{"formula": "hydrogen-passivated silicon (001) 2×1 surface having SB steps without rebonded edge atoms", "case": "reaction SiHCl(g) + H* → SiH2Cl* (insertion in a surface bond) at a surface Si atom at a step's edge, 4.73 nm² cell", "xc": "rev-vdW-DF2//r²SCAN+rVV10", "remark": "not checked against measurements", "reactant adsorption energy (negative if bound) [eV]": -0.73, "product energy referenced to the separated reactants [eV]": -2.12}
{"formula": "a-SiO2 (1.4 free OH nm⁻²)", "case": "etch step (*O)SiF3 + HF(g) → *OH + SiF4(g) (HF breaking the last Si-O back bond; once the site has reacted with 2 HF), at the Si that starts bonded to F at 1.56, F at 1.57, F at 1.58 and O at 1.59 Å, whose 1.59 Å bond breaks, 1.45 nm² cell", "xc": "RPBE//r²SCAN+rVV10", "remark": "not checked against measurements; one patch of a glass that a learned potential made; one site of one small amorphous model; the surface is metastable, as it has a lower form", "E_ads of the reactant (negative if bound) [eV]": 0.04, "reaction energy from separated reactants to separated products [eV]": -0.30, "overall reaction energy at the best site identified (reactants and products both separated) [eV]": -0.47, "energy of the adsorbed products relative to the separated reactants [eV]": 0.08, "desorption energy of the gas-phase product [eV]": -0.38}
{"formula": "amorphous InGaZnO4 with 6.9 OH per nm²", "case": "reaction O-Ti(NMe2)3* + H2O → O-Ti(NMe2)2(OH)* + HNMe2 (co-reactant's ligand exchange; following O-H* + Ti(NMe2)4 → O-Ti(NMe2)3* + HNMe2; the grafted Ti is bonded to two O of the surface), 1.16 nm² cell", "xc": "r²SCAN+rVV10", "remark": "not checked against measurements; one patch of a glass that a learned potential made", "reactant adsorption energy (negative if bound) [eV]": -1.02, "reaction energy from separated reactants to separated products [eV]": 0.05, "ΔE_rxn from the separated reactants to the separated products, at the most favourable site found [eV]": -0.64, "reaction energy ΔE, separated reactants → adsorbed products (before desorption) [eV]": -0.63, "desorption energy of the gaseous product [eV]": 0.67}
{"formula": "hydroxylated alpha-Al2O3 (0001) surface with 15.3 bridging OH groups per square nanometre", "case": "reaction O-H* + AlMe2(OiPr) → O-AlMe(OiPr)* + CH4 (first ligand exchange), 1.37 nm² cell", "xc": "rev-vdW-DF2//r²SCAN+rVV10", "remark": "not checked against measurements", "reactant adsorption energy (negative if bound) [eV]": -1.99, "reaction energy from separated reactants to separated products [eV]": -2.43, "ΔE_rxn from the separated reactants to the separated products, at the most favourable site found [eV]": -2.82, "reaction energy ΔE, separated reactants → adsorbed products (before desorption) [eV]": -2.59, "desorption energy of the gaseous product [eV]": 0.16}
{"formula": "β-Si3N4(0001) terminated with 6.0 NH2 and 6.0 NH groups per nm²", "case": "reaction N-SiCl3* + N2H4 → N-SiCl2(NHNH2)* + HCl (co-reactant's ligand exchange; following N-H* + SiCl4 → N-SiCl3* + HCl; the grafted Si is bonded to one NH of the surface), 1.50 nm² cell", "xc": "r²SCAN+rVV10", "remark": "not checked against measurements", "reactant adsorption energy (negative if bound) [eV]": -0.69, "ΔE_rxn from the separated reactants to the separated products, at the most favourable site found [eV]": 0.15}
{"formula": "clean GaAs(110)", "case": "reaction Al(CH3)3(g) → Al(CH3)2* + CH3* (dissociative adsorption; Al(CH3)2 goes to the As atom and CH3 to the Ga atom) at two bonded surface atoms (bare Ga and bare As), 1.35 nm² cell", "xc": "rev-vdW-DF2//r²SCAN+rVV10", "remark": "not checked against measurements", "reactant adsorption energy (negative if bound) [eV]": -0.94, "product energy referenced to the separated reactants [eV]": -1.04}
{"formula": "hydroxylated β-Ga2O3(010), with 5.8 terminal OH and 5.8 bridging OH per nm²", "case": "reaction (O)2GaEt* + H2O → (O)2Ga(OH)* + C2H6 (co-reactant's ligand exchange; following O-H* + GaEt3 → O-GaEt2* + C2H6 and then O-H* + O-GaEt2* → (O)2GaEt* + C2H6; the grafted Ga is bonded to two O and two OH of the surface), 1.37 nm² cell", "xc": "RPBE//r²SCAN+rVV10", "remark": "not checked against measurements", "reactant adsorption energy (negative if bound) [eV]": -0.38, "reaction energy from separated reactants to separated products [eV]": -0.39, "ΔE_rxn from the separated reactants to the separated products, at the most favourable site found [eV]": -0.90, "reaction energy ΔE, separated reactants → adsorbed products (before desorption) [eV]": -0.12, "desorption energy of the gaseous product [eV]": -0.27}
{"formula": "fluorinated w-ZnO(10-10) (11.9 F/nm²)", "case": "ligand transfer F* + Hacac → acac* + HF, which hands acac to a top Zn atom (originally bonded to 4 F and 1 O), 1.34 nm² cell", "xc": "RPBE//r²SCAN+rVV10", "remark": "not checked against measurements; the surface is metastable, as it has a lower form", "reactant adsorption energy before reaction (negative means binding) [eV]": 0.28, "reaction energy from the separated reactants to the separated products [eV]": 0.75, "reaction energy before product desorption, relative to the separated reactants [eV]": 1.08, "product desorption energy [eV]": -0.33, "ΔEr between separated reactants and separated products, surface in its lowest-lying structure found [eV]": 0.80}
{"formula": "bare monoclinic HfO2(-111)", "case": "reaction ZrCl4 → ZrCl3* + Cl* (dissociative adsorption), 1.31 nm² cell", "xc": "ωB97M-V//r²SCAN+rVV10", "remark": "not checked against measurements", "reactant adsorption energy (negative if bound) [eV]": -3.68, "product energy referenced to the separated reactants [eV]": -3.41}
{"formula": "otherwise H-covered Ge(001)-2×1", "case": "reaction NH3(g) → NH2* + H* (dissociative adsorption) at the two atoms of one dimer (bare Ge and bare Ge), 2.56 nm² cell", "xc": "r²SCAN+rVV10", "remark": "not checked against measurements", "reactant adsorption energy (negative if bound) [eV]": -1.13, "product energy referenced to the separated reactants [eV]": -1.15}
{"formula": "H-saturated Si(001)-(2×1) surface", "case": "reaction SiH3CH3(g) + H* → SiH2CH3* + H2(g) (exchange with a surface group; the two bonds swap partners) at a surface Ge atom next to Ge, 2.36 nm² cell", "xc": "rev-vdW-DF2//r²SCAN+rVV10", "remark": "not checked against measurements", "E_ads before reaction (negative = bound) [eV]": -0.26, "reaction energy from separated reactants to separated products [eV]": -0.39, "ΔE (separated reactants → adsorbed products, before desorption) [eV]": -0.43, "desorption energy of the gas-phase product [eV]": 0.04}
{"formula": "H-terminated 4H-SiC(0001) with bilayer steps", "case": "reaction SiH3(g) + H* → SiH4(g) (abstraction by a radical) at a surface C atom at a step's edge, 2.62 nm² cell", "xc": "rev-vdW-DF2//r²SCAN+rVV10", "remark": "not checked against measurements", "reactant adsorption energy (negative if bound) [eV]": -0.24, "reaction energy from separated reactants to separated products [eV]": 0.43, "reaction energy ΔE, separated reactants → adsorbed products (before desorption) [eV]": 0.20, "desorption energy of the gaseous product [eV]": 0.22}